First-principles data

cubic IrAgO3 [F-43m], share: 10 | HSE06 with 10% exact exchange | band gap by HSE06 with 10% exact exchange: 0.00 eV